First-principles data

Ag2PdHf2 [I4/mmm, tetragonal]
functional: r2SCAN
remark: the magnetic order is undecided
magnetization M: 0.20 Bohr magnetons per atom